Computed values

Zr2FePtBi2 (I-42d) was studied in r²SCAN (remark: signs depend on the cell's orientation), where its piezoelectric stress constant (e14) equals 0.77 C/m² and its piezoelectric stress constant (e36) equals 1.41 C/m².
Within r²SCAN+U and HSE06, ZnV3O8 (Iba2) (remark: signs depend on the cell's orientation) is found to have a piezoelectric stress constant (e15) of 0.10 C/m², a piezoelectric stress constant (e24) of -0.09 C/m², a piezoelectric stress constant (e31) of -0.07 C/m², a piezoelectric stress constant (e32) of -0.33 C/m² and a piezoelectric stress constant (e33) of 0.06 C/m².
Within r²SCAN+U and HSE06, CoTiV4O12 (C2) (remark: signs depend on the cell's orientation) is found to have a piezoelectric stress constant (e34) of 0.17 C/m² and a piezoelectric stress constant (e36) of 0.17 C/m².
CoW2Cl10 (Cc) was studied in r²SCAN+U+rVV10 and HSE06 (remark: signs depend on the cell's orientation), where its piezoelectric stress constant (e11) equals -0.01 C/m², its piezoelectric stress constant (e12) equals -0.01 C/m², its piezoelectric stress constant (e13) equals 0.00 C/m², its piezoelectric stress constant (e15) equals 0.00 C/m², its piezoelectric stress constant (e24) equals 0.00 C/m² and its piezoelectric stress constant (e26) equals -0.01 C/m².
Within r²SCAN+U and HSE06, vanadyl difluoride (VOF2) (P1) (remark: signs depend on the cell's orientation) is found to have a piezoelectric stress constant (e21) of -0.13 C/m², a piezoelectric stress constant (e22) of 0.11 C/m², a piezoelectric stress constant (e23) of -0.01 C/m², a piezoelectric stress constant (e24) of -0.12 C/m², a piezoelectric stress constant (e25) of 0.29 C/m² and a piezoelectric stress constant (e26) of 0.23 C/m².
Within r²SCAN, Hf2Pd2GaBi (I-42d) (remark: signs depend on the cell's orientation) is found to have a piezoelectric stress constant (e14) of -0.24 C/m² and a piezoelectric stress constant (e36) of -0.14 C/m².
Ti2RuPdSb2 (I-42d) was studied in r²SCAN (remark: signs depend on the cell's orientation), where its piezoelectric stress constant (e14) equals 0.99 C/m² and its piezoelectric stress constant (e36) equals 1.16 C/m².
Within r²SCAN, La4O4SeS2 (Amm2) (remark: signs depend on the cell's orientation) is found to have a piezoelectric stress constant (e15) of 0.66 C/m², a piezoelectric stress constant (e24) of -0.06 C/m², a piezoelectric stress constant (e31) of 0.10 C/m², a piezoelectric stress constant (e32) of -0.03 C/m² and a piezoelectric stress constant (e33) of -0.01 C/m².
MgHgTe2 (R3m) was studied in r²SCAN+rVV10 and r²SCAN (remark: signs depend on the cell's orientation), where its piezoelectric stress constant (e15) equals 0.01 C/m², its piezoelectric stress constant (e22) equals 0.11 C/m², its piezoelectric stress constant (e31) equals 0.09 C/m² and its piezoelectric stress constant (e33) equals -0.20 C/m².
BaSnGe3O9 (P-6c2) was studied in r²SCAN (remark: signs depend on the cell's orientation), where its piezoelectric stress constant (e22) equals 0.05 C/m².
Within r²SCAN+U+rVV10 and HSE06, W2OF8 (P1) (remark: signs depend on the cell's orientation) is found to have a piezoelectric stress constant (e11) of 0.00 C/m², a piezoelectric stress constant (e12) of 0.02 C/m², a piezoelectric stress constant (e13) of 0.05 C/m², a piezoelectric stress constant (e14) of 0.00 C/m², a piezoelectric stress constant (e15) of 0.03 C/m² and a piezoelectric stress constant (e16) of 0.01 C/m².
Within r²SCAN, Cu2InGaS4 (I-4) (remark: signs depend on the cell's orientation) is found to have a piezoelectric stress constant (e14) of -0.18 C/m², a piezoelectric stress constant (e15) of 0.00 C/m², a piezoelectric stress constant (e31) of -0.02 C/m² and a piezoelectric stress constant (e36) of -0.22 C/m².
CdGaSbS (R3m) was studied in r²SCAN+rVV10 and r²SCAN (remark: signs depend on the cell's orientation), where its piezoelectric stress constant (e15) equals 0.01 C/m², its piezoelectric stress constant (e22) equals 0.00 C/m², its piezoelectric stress constant (e31) equals -0.08 C/m² and its piezoelectric stress constant (e33) equals -0.23 C/m².
GaMoSbO6 (P4_2nm) was studied in r²SCAN and HSE06 (remark: signs depend on the cell's orientation), where its piezoelectric stress constant (e15) equals 0.03 C/m², its piezoelectric stress constant (e31) equals 0.01 C/m² and its piezoelectric stress constant (e33) equals 0.02 C/m².
MgIn2SnAs4 (I-42m) was studied in r²SCAN+rVV10 and r²SCAN (remark: signs depend on the cell's orientation), where its piezoelectric stress constant (e14) equals 0.01 C/m² and its piezoelectric stress constant (e36) equals 0.00 C/m².
CaZn2TeO6 (R3) was studied in r²SCAN (remark: signs depend on the cell's orientation), where its piezoelectric stress constant (e11) equals -0.55 C/m², its piezoelectric stress constant (e14) equals -0.15 C/m², its piezoelectric stress constant (e15) equals 0.40 C/m², its piezoelectric stress constant (e22) equals -0.05 C/m², its piezoelectric stress constant (e31) equals 1.46 C/m² and its piezoelectric stress constant (e33) equals 1.28 C/m².